DFT results

* RbHClF (Ima2, #46): r²SCAN hole eff. mass (c direction) 2.3 m_0, hole mass along the b-axis 4.5 m_0
* molybdenum nitride trichloride (P1̄, #2): r²SCAN+rVV10 m_h* (18° from a) 4.0 m_0, effective mass of holes at an angle of 12° to [111] 7.1 m_0, effective mass of holes at an angle of 19° to [011̄] 13 m_0
* C₉H₁₂N₄O₄S (P1̄, #2): r²SCAN+rVV10 effective mass of holes at an angle of 5° to [110] 4.9 m_0, effective mass of holes at an angle of 12° to [11̄0] 14 m_0
* Ba₅SrLa₂Fe₄O₁₅ (Cc, #9): r²SCAN+U hole eff. mass (21° from c) 10 m_0, hole mass along the b-axis 18 m_0, effective mass of holes at an angle of 10° to [101] 20 m_0